Computed values

[r²SCAN+rVV10] freestanding (110)-oriented HfO₂ thin film 8 cation layers thick, cut from the ferroelectric orthorhombic Pca2_1 phase, polar axis c, 2×1 cell, bare (remark: not checked against measurements): surface stress along the cell's 10.08 Å edge (positive if tensile) = -2.69 N/m, surface stress perpendicular to the cell's 10.08 Å edge (positive if tensile) = 0.82 N/m, magnitude of the shear surface stress along the cell's 10.08 Å edge = 0.01 N/m